formula	symmetry	case	functional	remark	result
LaIrRhAs2	P4/nmm	(100) surface, 6.5 Å film	HISS	-	density of states within about 0.2 eV of the Fermi level 0.387 states/eV per atom
Rh₅Cu(110) surface	C2/m	6.8 Å thick film	AM05	-	density of states within about 0.2 eV of the Fermi level 1.827 states/eV per atom
CoNiCu₂(11-20) surface	P3m1	7.4 Å thick film	GGA-PBEsol	-	density of states within about 0.2 eV of the Fermi level 0.973 states/eV per atom; spin polarisation near the Fermi level -57.49 %; largest spin moment on one atom 1.867 μB
1T-niobium ditelluride	-	2D form, 2 monolayers	HSE06+D3(BJ)	-	density of states within about 0.2 eV of the Fermi level 0.489 states/eV per atom
ScZr4N4	I4/m	(001) surface, 4.5 Å film	r2SCAN+SOC	-	density of states within about 0.2 eV of the Fermi level 0.416 states/eV per atom
CoPtSe₄	P2/m	2D form, 1-layer slab	rVV10	-	density of states within about 0.2 eV of the Fermi level 0.921 states/eV per atom
TaRh	-	(001)-oriented film, ~11 Å thick ({0001} of the parent hexagonal lattice), outermost Rh replaced by Cu	GGA-PBEsol	doubtful: the cells may differ in a second way, such as a distortion that only some of them made, so their differences needn't come from the stated change	density of states within about 0.2 eV of the Fermi level 0.995 states/eV per atom
CaFe₂Si₂(101) surface	I4/mmm	7.2 Å thick film	GGA-PBEsol	-	density of states within about 0.2 eV of the Fermi level 0.547 states/eV per atom; spin polarisation near the Fermi level -32.61 %; largest spin moment on one atom 1.428 μB
Ca₂Ag(101) surface	I4/mcm	12.2 Å thick film	r²SCAN	doubtful	density of states within about 0.2 eV of the Fermi level 0.761 states/eV per atom
HfTaSe₂Te₂	Cm	-	rVV10	-	density of states within about 0.2 eV of the Fermi level 0.494 states/eV per atom; shear modulus (Hill average) 22.47 GPa; Young's modulus (Hill average) 55.77 GPa; Poisson's ratio (Hill average) 0.241
RhPdAs	-	(10-10)-oriented film, ≈11-Å-thick layer with the outermost Pd substituted by Pt, indices in the ordered crystal's lattice basis	HISS	-	density of states within about 0.2 eV of the Fermi level 0.166 states/eV per atom
TaNi	P4/nmm	-	r2SCAN+rVV10	-	density of states within about 0.2 eV of the Fermi level 0.499 states/eV per atom; mean Fermi velocity 4.587 10⁵ m/s